DFT results

r2SCAN predicts that BeZnSiGeAs4 [C2] (C2 order) has a cell volume per atom of 21 Å^3/atom.
r2SCAN gives SnGeSi$_3$ [#44] a hole eff. mass (directional harmonic avg.) of 0.154 m0.
HSE06 gives Al2SSe2 [Cc] (-1% uniaxial strain along [001]) an electron band mass of 0.26 m0.
r2SCAN gives MoPt$_3$Co$_2$ [#187] an electronic density of states near the Fermi level (within about 0.2 eV) of 0.956 states/eV per atom, a spin polarization ratio near the Fermi energy of -37.67 % and a maximum site-projected spin moment of 2.136 μB.